DFT results

- Co₂Mg₃ in P4₁32, compare: elements: BEEF-vdW E_f (BEEF-vdW) 0.051 eV per atom, BEEF-vdW ensemble standard deviation of the formation energy 0.079 eV per atom
- MoP₂O₆ in P2₁/m: HSE06 theoretical smallest direct band-gap energy E_g,dir 3.88 eV
- SnCr₃N in P4̄m2: r²SCAN heat of formation -0.24 eV per atom
- BaLi₂SiO₄ in P6₃cm: r²SCAN energy release (−ΔE) for reaction with water ice 0.10 eV per molecule, first-step mass uptake from ice 11.1 %
- GaGe₃N₅ in P1: r²SCAN theoretical smallest direct band-gap energy E_g,dir 2.71 eV
- monoclinic CrS, (110) surface plane: r²SCAN valence band maximum below the vacuum level 5.39 eV
- ZrCr₂NiO₆ in Pc: r2SCAN+U heat of formation -2.49 eV per atom
- MoIr₂CrO₁₀ in Pc: r²SCAN heat of formation -1.38 eV per atom
- Ru₃Hf in Pm3̄m: r²SCAN theoretical electronic band gap 0.00 eV
- TaRuNa₂O₆ in P2₁/c: HSE06 theoretical smallest direct band-gap energy E_g,dir 1.86 eV
- Fe₃Sc₂Si₃ in P4/nmm: r²SCAN theoretical electronic band gap 0.00 eV
- romarchite (SnO): r2SCAN+U+rVV10 heat of formation -1.45 eV per atom; vs expt.: formation enthalpy = -285.8 kJ/mol (romarchite)